| Crystal | Space group | Case | Method | Remark | Result |
|---|---|---|---|---|---|
| Cr2Hf2C3 | R3m, #160 | neutral point defect V_{Hf} (3-fold site), 28-atom cell | r²SCAN | - | DOS near E_F (about ±0.4 eV) 0.429 states/eV per atom; degree of spin polarisation around E_F 13.73 %; net spin magnetisation per cell 17.47 μ_B; maximum local spin moment 2.479 μ_B |
| ordered InP0.5As0.5(100) surface | Pca21, #29 | 10.9 Å film | GAM | - | conduction band minimum below the vacuum level 4.27 eV |
| FePd3Au | C2/c | - | MACE-MPA-0 (machine-learned potential) | without LO-TO splitting | highest phonon wavenumber at q = 0 (without LO–TO splitting) 202 1/cm |
| MoReS4 | Pmmn, #59 | nanosheet, 1 layer | LDA | - | electron work function 4.70 eV |
| ordered Cs0.2Rb0.8I | Immm, #71 | - | PET-OMat-S (machine-learned potential) | - | Voigt–Reuss–Hill shear modulus 4.40 GPa; Young's modulus (Voigt–Reuss–Hill average) 11.35 GPa; ν (Hill average) 0.290; longitudinal wave speed c_L in a polycrystal 2.092 km s⁻¹; aggregate shear-wave velocity V_S 1.138 km s⁻¹; θ_D from elastic constants 99.87 K |
| Mg5Ga4Al4(100) surface | I4/m, #87 | 7.7 Å film | LDA | doubtful: it includes the strain energy of another functional's geometry | specific surface energy 0.96 J/m^2 |
| Mg2NiO3(11-20) surface | P-3m1, #164 | 4.5 Å film | GGA-PBEsol | - | specific surface energy 2.06 J/m^2 |
| Cu2ZnSnS3Se | P1, #1 | point defect As_{S} (site 2 of 3), 1 in 12 | HSE | doubtful: a missing or small moment may come from starting with too little spin, or none | theoretical E_LUMO − E_HOMO 0.000 eV |
| LiSbF6 | R-3, #148 | - | HSE | - | theoretical largest E_g near the Fermi energy 7.668 eV; theoretical E_LUMO − E_HOMO 7.668 eV |
| Ba7Tl12Zn2S14 | P1, #1 | close pair | HSE | - | theoretical largest E_g near the Fermi energy 2.195 eV; theoretical E_LUMO − E_HOMO 2.195 eV |
| Cr5Ir4 | I4/mmm | - | vdW-DF | - | DOS near E_F (about ±0.4 eV) 1.269 states/eV per atom |
| Fe5CoNi4 | P4/m, #83 | - | MEAM (force field) | doubtful: it relaxed to a cell whose proportions differ from the given one's by over 8% | incompressibility 188 GPa |
| TaNb2Mo3 | Cmmm, #65 | - | GGA-PBEsol | - | incompressibility 236 GPa |
| BaMgIn2Ga2 | P-3m1 | - | SOGGA11 | - | DOS near E_F (about ±0.4 eV) 0.505 states/eV per atom; enthalpy of mixing ΔH_mix from the P6/mmm end members BaMgGa4 and BaMgIn4 18.27 meV per atom |
| MgZn2N2(10-11) surface | P-3m1, #164 | 10.2 Å film | PBEsol+D3 | - | ionisation energy 3.59 eV |
| Cu2CdGeS3Se(010) surface | Cm, #8 | 3.9 Å film | r2SCAN+rVV10 | - | ionisation energy 5.91 eV |